Calculated properties

According to r2SCAN, triclinic NaDyP2S6 (space group P-1, No. 2) (remark: 4f levels left out) has a calculated direct gap E_g^dir of 3.00 eV.

According to r2SCAN+U, CaCr3O(PO4)3 (space group P21/m) has an elastic tensor component C11 of 138 GPa, an elastic tensor component C12 of 59.9 GPa, an elastic tensor component C13 of 75.9 GPa, an elastic tensor component C22 of 319 GPa, an elastic tensor component C23 of 50.5 GPa and an elastic tensor component C33 of 222 GPa.